Compound, Symmetry, System, Theory, Remark, Isotropic ⁴⁵Sc hyperfine coupling a [MHz], Axial ⁴⁵Sc hyperfine coupling b (A∥ = a + 2b) [MHz]
HfO2, Pca21, "Sc on Hf's site next to Si on Hf's site, charge 0, spin 1/2, about C1 symmetry, nucleus: Sc with 7 O at 2.03 to 2.57 Å, part of the defect, 2.57 Å from the atom with the most spin", PBEsol on HSE06 geometries, "transition-metal guests' couplings missed their lab check; a lower, rearranged state exists; the electron may be partly the host's own", -0.68, 0.95
monoclinic ZrO2, -, "Sc–F defect pair (Sc_Zr–F_O), charge +1, spin 1/2, on the O site with 3 Zr at a mean 2.09 Å, about C1 symmetry, nucleus: Sc with 6 O at 2.08 to 2.22 Å and 1 F at 2.19 Å, part of the defect, 2.16 Å from the atom with the most spin", HSE06, transition-metal guests' couplings missed their lab check, -12.0, -0.29
ordered Hf0.5Zr0.5O2, No. 7, "Sc–N defect pair (Sc_Hf–N_O), polar orthorhombic phase, Hf and Zr in alternate (001) planes, charge +3, spin 1/2, on the O site with 2 Hf and 1 Zr at a mean 2.11 Å, about C1 symmetry, nucleus: Sc with 6 O at 1.96 to 2.25 Å and 1 N at 2.29 Å, part of the defect, 2.29 Å from the atom with the most spin", r2SCAN on HSE06 geometries, transition-metal guests' couplings missed their lab check, -16.0, 3.26